DFT results

formula	symmetry	method	result	experimental value
tetragonal Cu2CdSiSe4	No. 121	r2SCAN	density 5.41 g/cm³; energy above competing phases -3 meV/atom; cohesive energy 3.43 eV/atom	-
monoclinic Ho2O2(SO4)	No. 15	r2SCAN+rVV10	density 7.40 g/cm³; energy above competing phases -77 meV/atom	-
monoclinic K2TlGdI6	No. 5	r2SCAN+rVV10	density 4.35 g/cm³; energy above competing phases 43 meV/atom; cohesive energy 3.16 eV/atom	-
orthorhombic ordered Cd0.75Zn0.25O	No. 31	r2SCAN	density 6.44 g/cm³; energy above competing phases 60 meV/atom; cohesive energy 3.28 eV/atom	-
tetragonal Ta3Si2	No. 127	r2SCAN	density 12.76 g/cm³; energy above competing phases 44 meV/atom; cohesive energy 7.21 eV/atom; states at Fermi level 0.57 per eV per atom	-
MgZrN2	I41/amd	r2SCAN	density 5.22 g/cm³; energy above competing phases -111 meV/atom; cohesive energy 5.85 eV/atom	-
orthorhombic K2NaInSb2	No. 64	r2SCAN+rVV10	density 3.82 g/cm³; energy above competing phases -72 meV/atom; cohesive energy 2.49 eV/atom	K2NaInSb2 (phase not stated): density 3.784 g/cm³ (calculated from X-ray cell)
orthorhombic SrY2S4	No. 62	r2SCAN+rVV10	density 3.84 g/cm³; energy above competing phases -40 meV/atom; cohesive energy 5.75 eV/atom	density 3.82 g/cm³ (orthorhombic, X-ray density)
cubic Mg6VO8	No. 225	r2SCAN+U	density 3.64 g/cm³; energy above competing phases 25 meV/atom	-
tetragonal KAlTe2	No. 140	r2SCAN	density 4.07 g/cm³; energy above competing phases -68 meV/atom; cohesive energy 3.21 eV/atom	-
B27 FeB	-	r2SCAN	density 6.81 g/cm³; energy above competing phases 19 meV/atom; cohesive energy 5.66 eV/atom; states at Fermi level 0.42 per eV per atom	density 6.7 g/cm³ (orthorhombic)
trigonal BaAs2O6	No. 162	r2SCAN	density 5.22 g/cm³; energy above competing phases -48 meV/atom; cohesive energy 4.67 eV/atom	-